First-principles data

## Pb6SSe3Te2 (P3m1)
r²SCAN results
remark: doubtful
hole effective mass (harmonic mean over directions): 0.141 m_0

## Zn3In2Se6 (R3), +0.75% uniaxial strain along [11-20]
HSE06 results
volume per atom: 26.1 A^3/atom